DFT results

Sc2PdGe3 in Cm; DFT (r2SCAN); PDOS(EF) of scandium 3d orbitals per eV per atom of Sc 0.85; PDOS(EF) of palladium 4d orbitals per eV per atom of Pd 0.23; PDOS(EF) of germanium 4s orbitals per eV per atom of Ge 0.048; PDOS(EF) of germanium 4p orbitals per eV per atom of Ge 0.32
SrMgPd2Al in I-4m2; DFT (r2SCAN); size of the Mg NMR quadrupolar coupling CQ 3.76 MHz; highest zero-field quadrupole resonance frequency of the Mg nuclei 1.13 MHz; zz component of the Pd electric-field-gradient tensor in its principal axis system 5.57 ×10²¹ V/m²; Pd-site field-gradient asymmetry parameter 0.91; size of the Pd NMR quadrupolar coupling CQ 88.9 MHz; highest zero-field quadrupole resonance frequency of the Pd nuclei 23.9 MHz